{"compound": "Mg3Zn8InTe12", "space_group": "P1", "method": "HSEsol", "bandgap calculated with spin–orbit coupling (SOC) [eV]": 1.00, "crystal density [g/cm³]": 5.20, "ΔE vs. competing phases [meV per atom]": 48}
{"compound": "CeThO4", "space_group": "P-3m1", "method": "r²SCAN", "cell volume per atom [Å³ per atom]": 14.1}
{"compound": "Sr3Bi2Cu2O8", "space_group": "Ccc2", "method": "PBEsol", "magnetic moment per atom [μ_B/atom]": 0.00}
{"compound": "Os3Ir2ZnSi4", "space_group": "R-3m", "method": "r²SCAN", "formation energy [eV atom⁻¹]": -0.37}
{"compound": "Cd2Sn2TeI6", "space_group": "P-3m1", "method": "r2SCAN+rVV10", "formation energy [eV atom⁻¹]": -0.57}
{"compound": "MnZn5In11AlSn6Sb24", "space_group": "P1", "method": "r2SCAN+rVV10", "formation energy [eV atom⁻¹]": -0.13}
{"compound": "RuTeSe(100) surface", "space_group": "P213", "method": "r²SCAN", "γ_surf [J m-2]": 0.95}
{"compound": "LaNiC2(111) surface", "space_group": "Amm2", "system": "no spin", "method": "PBEsol", "γ_surf [J m-2]": 1.23}
{"compound": "VWO4", "space_group": "Pbcn", "system": "neutral O monovacancy (v_{O}), O-rich", "method": "r²SCAN", "E_form [eV]": 5.90}
{"compound": "SrCeGd11Cu3O24", "space_group": "P-1", "method": "HSE06", "crystal density [g/cm³]": 7.53, "ΔE vs. competing phases [meV per atom]": 80}
{"compound": "Nb2Si3Te", "space_group": "P4mm", "method": "r²SCAN", "crystal density [g/cm³]": 6.45, "ΔE vs. competing phases [meV per atom]": 104, "cohesive energy [eV atom⁻¹]": 5.31, "DOS at the Fermi level [per eV per atom]": 0.15}
{"compound": "Ca2TaRu2", "space_group": "I4/mmm", "method": "r²SCAN", "formation energy [eV atom⁻¹]": -0.17}